Simulation summary

CH4* → CH3* + H* on the Mo/N-terminated β-Mo2N(001) surface by harmonic transition-state theory on rev-vdW-DF2 (remark: this method missed its lab check on barriers) -> log10 of the forward rate coefficient in s⁻¹ at 200 °C 4.6, log10 of the forward rate coefficient in s⁻¹ at 300 °C 5.7, log10 of the forward rate coefficient in s⁻¹ at 400 °C 6.6, 300 °C reverse rate constant per site at unit coverages, log10(k/s⁻¹) 5.5, log10 of the reactive sticking coefficient at 300 °C -6.0